Computed values

Calculations on Sr2Ni2As2N [C2/m] with HISS yield an electronic DOS in a window of about ±0.2 eV centered on the Fermi energy of 0.391 states/eV per atom.